Calculated properties

Pd8AuSn6 (space group R-3) / r2SCAN (remark: doubtful: it includes the strain energy of another functional's geometry) / energy of formation: -0.4 eV per atom
Pd3Ge (space group Pnma) / SG4 (remark: doubtful: it includes the strain energy of another functional's geometry) / energy of formation: -0.5 eV per atom
In4Te3S (space group Fmm2) / PET-MAD-S 1.6 (machine-learned potential) / energy of formation: -0.4 eV per atom
Zr2TiAu (space group P4/mmm) / r2SCAN / energy of formation: -0.3 eV per atom